Computed values

transition-state theory with Eckart tunneling on PBE0-D3(BJ)//ωB97X-D3(BJ) run on vapor-phase conversion of Ga(CH3)3 and SiH2Cl2 into GaH(CH3)2 and SiHCl2CH3 by exchange of ligands (remark: not checked against measurements) finished: decadic logarithm of the reaction rate constant in cm³ per molecule per second at 100 °C in the high-pressure limit = -25.7, decadic logarithm of the reaction rate constant in cm³ per molecule per second at 200 °C in the high-pressure limit = -23.5, decadic logarithm of the reaction rate constant in cm³ per molecule per second at 300 °C in the high-pressure limit = -22.0, decadic logarithm of the reaction rate constant in cm³ per molecule per second at 400 °C in the high-pressure limit = -20.9
transition-state theory with Eckart tunneling on ωB97M-V//ωB97X-D3(BJ) run on gas-phase silylation Sc(MeCp)3 + SiH4 → Sc(MeCp)2(SiH3) + MeCpH, MeCpH: 1-methylcyclopentadiene (remark: not checked against measurements) finished: decadic logarithm of the reaction rate constant in cm³ per molecule per second at 100 °C in the high-pressure limit = -28.9, decadic logarithm of the reaction rate constant in cm³ per molecule per second at 200 °C in the high-pressure limit = -25.7, decadic logarithm of the reaction rate constant in cm³ per molecule per second at 300 °C in the high-pressure limit = -23.5, decadic logarithm of the reaction rate constant in cm³ per molecule per second at 400 °C in the high-pressure limit = -22.0
transition-state theory with Eckart tunneling on PW6B95-D3(BJ)//ωB97X-D3(BJ) run on gas-phase reaction Ru(C2H5)Cp(CO)2 + Si(OH)(NH2)3 → Ru(OSi(NH2)3)Cp(CO)2 + C2H6, second reactant: a molecular model of a silanol on nitride; surface modeled: silicon nitride (remark: not checked against measurements) finished: decadic logarithm of the reaction rate constant in cm³ per molecule per second at 100 °C in the high-pressure limit = -43.6, decadic logarithm of the reaction rate constant in cm³ per molecule per second at 200 °C in the high-pressure limit = -37.9, decadic logarithm of the reaction rate constant in cm³ per molecule per second at 300 °C in the high-pressure limit = -34.1, decadic logarithm of the reaction rate constant in cm³ per molecule per second at 400 °C in the high-pressure limit = -31.5
transition-state theory with Eckart tunneling on PBE0-D3(BJ)//ωB97X-D3(BJ) run on gas-phase reaction of MoCl4 with NH3 giving the oxidative-addition product MoH(NH2)Cl4 (remark: the same calculation in ωB97M-V missed its lab check on rates; needs a change of spin, so may be far slower; may be far slower at low pressure) finished: log10 of the singlet-channel high-pressure limiting rate coefficient in cm³ molecule⁻¹ s⁻¹ at 100 °C = -36.6, log10 of the singlet-channel high-pressure limiting rate coefficient in cm³ molecule⁻¹ s⁻¹ at 200 °C = -31.8, log10 of the singlet-channel high-pressure limiting rate coefficient in cm³ molecule⁻¹ s⁻¹ at 300 °C = -28.6, log10 of the singlet-channel high-pressure limiting rate coefficient in cm³ molecule⁻¹ s⁻¹ at 400 °C = -26.3
transition-state theory with Eckart tunneling on ωB97M-V//ωB97X-D3(BJ) run on gas-phase reaction Hf(CH3O)(MeCp)2(CH3) + C6H5OH → Hf(OC6H5)(MeCp)2(CH3) + CH3OH, second reactant: a molecular model of a phenolic hydroxyl; surface modeled: an oxidised carbon mask, or a resist (remark: not checked against measurements; overstated, as the saddle lies below the reactants) finished: decadic logarithm of the reaction rate constant in cm³ per molecule per second at 100 °C in the high-pressure limit = -16.1, decadic logarithm of the reaction rate constant in cm³ per molecule per second at 200 °C in the high-pressure limit = -16.3, decadic logarithm of the reaction rate constant in cm³ per molecule per second at 300 °C in the high-pressure limit = -16.4, decadic logarithm of the reaction rate constant in cm³ per molecule per second at 400 °C in the high-pressure limit = -16.5
transition-state theory with Eckart tunneling on ωB97M-V//ωB97X-D3(BJ) run on abstraction reaction NbF5 + SiCl3 → NbF4 + SiCl3F in the gas phase (remark: not checked against measurements) finished: decadic logarithm of the reaction rate constant in cm³ per molecule per second at 100 °C in the high-pressure limit = -16.3, decadic logarithm of the reaction rate constant in cm³ per molecule per second at 200 °C in the high-pressure limit = -16.1, decadic logarithm of the reaction rate constant in cm³ per molecule per second at 300 °C in the high-pressure limit = -15.9, decadic logarithm of the reaction rate constant in cm³ per molecule per second at 400 °C in the high-pressure limit = -15.7
transition-state theory with Eckart tunneling on CCSD(T)//ωB97X-D3(BJ) run on vapor-phase conversion of SiCl4 and SiH(CH3)3 into SiHCl3 and SiCl(CH3)3 by exchange of ligands (remark: not checked against measurements) finished: decadic logarithm of the reaction rate constant in cm³ per molecule per second at 100 °C in the high-pressure limit = -39.4, decadic logarithm of the reaction rate constant in cm³ per molecule per second at 200 °C in the high-pressure limit = -34.1, decadic logarithm of the reaction rate constant in cm³ per molecule per second at 300 °C in the high-pressure limit = -30.6, decadic logarithm of the reaction rate constant in cm³ per molecule per second at 400 °C in the high-pressure limit = -28.1
transition-state theory with Eckart tunneling on ωB97M-V//ωB97X-D3(BJ) run on the gas-phase abstraction NiCl2 + CH3 → NiCl + CH3Cl (remark: not checked against measurements; overstated, as the saddle lies below the reactants) finished: decadic logarithm of the reaction rate constant in cm³ per molecule per second at 100 °C in the high-pressure limit = -9.4, decadic logarithm of the reaction rate constant in cm³ per molecule per second at 200 °C in the high-pressure limit = -9.6, decadic logarithm of the reaction rate constant in cm³ per molecule per second at 300 °C in the high-pressure limit = -10.1, decadic logarithm of the reaction rate constant in cm³ per molecule per second at 400 °C in the high-pressure limit = -10.4
transition-state theory with Eckart tunneling on CCSD(T)//ωB97X-D3(BJ) run on the gas-phase ligand exchange SiHCl3 + Al(CH3)3 → SiCl3CH3 + AlH(CH3)2 (remark: not checked against measurements) finished: decadic logarithm of the reaction rate constant in cm³ per molecule per second at 100 °C in the high-pressure limit = -28.0, decadic logarithm of the reaction rate constant in cm³ per molecule per second at 200 °C in the high-pressure limit = -25.3, decadic logarithm of the reaction rate constant in cm³ per molecule per second at 300 °C in the high-pressure limit = -23.6, decadic logarithm of the reaction rate constant in cm³ per molecule per second at 400 °C in the high-pressure limit = -22.3
transition-state theory with Eckart tunneling on ωB97M-V//ωB97X-D3(BJ) run on gas-phase silylation reaction Pt(CH2CHCH2)2 + Si2H6 → Pt(CH2CHCH2)(SiH3) + SiH3CH2CHCH2 (remark: not checked against measurements; the pair may be trapped as a complex) finished: decadic logarithm of the reaction rate constant in cm³ per molecule per second at 100 °C in the high-pressure limit = -21.0, decadic logarithm of the reaction rate constant in cm³ per molecule per second at 200 °C in the high-pressure limit = -19.7, decadic logarithm of the reaction rate constant in cm³ per molecule per second at 300 °C in the high-pressure limit = -18.8, decadic logarithm of the reaction rate constant in cm³ per molecule per second at 400 °C in the high-pressure limit = -18.2
transition-state theory with Eckart tunneling on PW6B95-D3(BJ)//ωB97X-D3(BJ) run on gas-phase abstraction Rh(acac)(cod) + OH → Rh(CH3C(O)CHC(CH2)O)(cod) + H2O, acac: acetylacetonate, cod: 1,5-cyclooctadiene (remark: not checked against measurements; part of the path wasn't followed, so the barrier may be higher; overstated, as the saddle lies below the reactants) finished: decadic logarithm of the reaction rate constant in cm³ per molecule per second at 100 °C in the high-pressure limit = -13.3, decadic logarithm of the reaction rate constant in cm³ per molecule per second at 200 °C in the high-pressure limit = -13.4, decadic logarithm of the reaction rate constant in cm³ per molecule per second at 300 °C in the high-pressure limit = -13.5, decadic logarithm of the reaction rate constant in cm³ per molecule per second at 400 °C in the high-pressure limit = -13.5
transition-state theory with Eckart tunneling on PW6B95-D3(BJ)//ωB97X-D3(BJ) run on gas-phase reaction Si(CH3)2(N(CH3)2)2 + C6H5OH → Si(CH3)2(OC6H5)(N(CH3)2) + HN(CH3)2, second reactant: a molecular model of a phenolic hydroxyl; surface modeled: an oxidised carbon mask, or a resist (remark: not checked against measurements; part of the path wasn't followed, so the barrier may be higher) finished: decadic logarithm of the reaction rate constant in cm³ per molecule per second at 100 °C in the high-pressure limit = -23.6, decadic logarithm of the reaction rate constant in cm³ per molecule per second at 200 °C in the high-pressure limit = -22.2, decadic logarithm of the reaction rate constant in cm³ per molecule per second at 300 °C in the high-pressure limit = -21.2, decadic logarithm of the reaction rate constant in cm³ per molecule per second at 400 °C in the high-pressure limit = -20.5
transition-state theory with Eckart tunneling on PBE0-D3(BJ)//ωB97X-D3(BJ) run on vapor-phase conversion of Rh(CH2CHCH2)3 and SiH2Cl2 into Rh(CH2CHCH2)2Cl and SiH2ClCH2CHCH2 by exchange of ligands (remark: not checked against measurements; part of the path wasn't followed, so the barrier may be higher) finished: decadic logarithm of the reaction rate constant in cm³ per molecule per second at 100 °C in the high-pressure limit = -25.5, decadic logarithm of the reaction rate constant in cm³ per molecule per second at 200 °C in the high-pressure limit = -23.4, decadic logarithm of the reaction rate constant in cm³ per molecule per second at 300 °C in the high-pressure limit = -22.0, decadic logarithm of the reaction rate constant in cm³ per molecule per second at 400 °C in the high-pressure limit = -21.0
transition-state theory with Eckart tunneling on PBE0-D3(BJ)//ωB97X-D3(BJ) run on the gas-phase oxidative addition Ir(acac)(cod) + NH3 → IrH(acac)(NH2)(cod), acac: acetylacetonate, cod: 1,5-cyclooctadiene (remark: the same calculation in ωB97M-V missed its lab check on rates; may be far slower at low pressure) finished: decadic logarithm of the reaction rate constant in cm³ per molecule per second at 100 °C in the high-pressure limit = -32.0, decadic logarithm of the reaction rate constant in cm³ per molecule per second at 200 °C in the high-pressure limit = -28.1, decadic logarithm of the reaction rate constant in cm³ per molecule per second at 300 °C in the high-pressure limit = -25.5, decadic logarithm of the reaction rate constant in cm³ per molecule per second at 400 °C in the high-pressure limit = -23.6
transition-state theory with Eckart tunneling on PBE0-D3(BJ)//ωB97X-D3(BJ) run on gas-phase reaction Mo(MeCp)(CO)2(NO) + Si(OH)4 → Mo(OSi(OH)3)(CO)2(NO) + MeCpH, second reactant: a molecular model of a silanol, in a model with no Si-H; surface modeled: silica; MeCpH: 1-methylcyclopentadiene (remark: not checked against measurements; another of the model's groups binds in the highest saddle, which may lie too low; part of the path wasn't followed, so the barrier may be higher) finished: decadic logarithm of the reaction rate constant in cm³ per molecule per second at 100 °C in the high-pressure limit = -30.7, decadic logarithm of the reaction rate constant in cm³ per molecule per second at 200 °C in the high-pressure limit = -27.7, decadic logarithm of the reaction rate constant in cm³ per molecule per second at 300 °C in the high-pressure limit = -25.7, decadic logarithm of the reaction rate constant in cm³ per molecule per second at 400 °C in the high-pressure limit = -24.3
transition-state theory with Eckart tunneling on ωB97M-V//ωB97X-D3(BJ) run on gas-phase silylation reaction AlCl3 + SiH4 → Al(SiH3)Cl2 + HCl (remark: not checked against measurements) finished: decadic logarithm of the reaction rate constant in cm³ per molecule per second at 100 °C in the high-pressure limit = -35.9, decadic logarithm of the reaction rate constant in cm³ per molecule per second at 200 °C in the high-pressure limit = -30.9, decadic logarithm of the reaction rate constant in cm³ per molecule per second at 300 °C in the high-pressure limit = -27.6, decadic logarithm of the reaction rate constant in cm³ per molecule per second at 400 °C in the high-pressure limit = -25.3